{"formula": "decomposition of adsorbed CHCHO to adsorbed HCO and adsorbed CH on the Ir(100) surface", "xc": "harmonic transition-state theory on optB88-vdW//rev-vdW-DF2", "remark": "the same calculation in rev-vdW-DF2 missed its lab check on barriers", "200 °C forward rate constant, log10(k/s⁻¹)": 3.0, "300 °C forward rate constant, log10(k/s⁻¹)": 4.8, "400 °C forward rate constant, log10(k/s⁻¹)": 6.1, "log10 of the backward rate constant in site⁻¹ s⁻¹ at 300 °C and unit coverages": -0.5}
{"formula": "adsorbed SiCl + adsorbed H → adsorbed HCl + adsorbed Si over Rh(211)", "xc": "harmonic transition-state theory on rev-vdW-DF2", "remark": "this method missed its lab check on barriers; a lower path, on which other bonds change too, may exist; the path's real top is probably higher; probably too high; only an estimate, as no saddle converged; a reactant or product has no intact minimum", "log10(kf/s⁻¹) at 200 °C, per site at unit coverages": -16.1, "log10(kf/s⁻¹) at 300 °C, per site at unit coverages": -10.6, "log10(kf/s⁻¹) at 400 °C, per site at unit coverages": -6.8}
{"formula": "reaction Ru(acac)2(CO)2* → Ru(acac)2(CO)* + CO* on Ru(10-15)", "case": "acac: acetylacetonate", "xc": "harmonic transition-state theory on r2SCAN+rVV10//rev-vdW-DF2", "remark": "the same calculation in rev-vdW-DF2 missed its lab check on barriers; no saddle, as the path falls straight to the products", "200 °C forward rate constant, log10(k/s⁻¹)": 12.4, "300 °C forward rate constant, log10(k/s⁻¹)": 12.4, "400 °C forward rate constant, log10(k/s⁻¹)": 12.4, "log10 of the backward rate constant in site⁻¹ s⁻¹ at 300 °C and unit coverages": -11.3, "log10 of the fraction of gas-phase collisions with the surface that lead to reaction at 300 °C": 0.0}
{"formula": "the reaction H2* → 2 H* on Mo(321) precovered with 2.7 CH2CHCH2 per nm²", "case": "1.11 nm² cell", "xc": "harmonic transition-state theory on optB88-vdW//rev-vdW-DF2", "remark": "the same calculation in rev-vdW-DF2 missed its lab check on clean surfaces' barriers", "200 °C forward rate constant, log10(k/s⁻¹)": 12.7, "300 °C forward rate constant, log10(k/s⁻¹)": 12.7, "400 °C forward rate constant, log10(k/s⁻¹)": 12.8, "log10 of the backward rate constant in site⁻¹ s⁻¹ at 300 °C and unit coverages": 3.5, "log10 of the probability of reaction per impinging gas molecule at 300 °C, provided the layer does not block it": -0.2}